Simulation summary

Within r²SCAN, Pd4NiCuGa2 [P4/mmm] is found to have a lattice parameter along the a axis of 4.347 Å, a lattice constant c of 5.742 Å, a theoretical density of 10.52 g/cm^3 and a nearest-neighbor distance averaged over all atoms of 2.602 Å.
BaPbHf2O6 [Pmm2] was studied in GW (G0W0@PBE), where its theoretical electronic band gap equals 4.36 eV.
Within r2SCAN+D3(BJ)-ATM+SOC, α-Pt<sub>2</sub>Si (biaxially strained by +3.6% in the (100) plane, cell otherwise fixed) is found to have a density of electronic states g(E) within roughly 0.2 eV on either side of the Fermi level of 0.261 states/eV per atom, a Fermi velocity averaged over the Fermi surface of 9.861 10⁵ m/s, a strain-induced change in total energy of 54.47 meV atom⁻¹ and an average in-plane stress (tensile positive) of 14.36 GPa.
Ru2NiCu5 [C2/m] (at 5 GPa) was studied in r²SCAN, where its atomic volume equals 11.8 Å³/atom.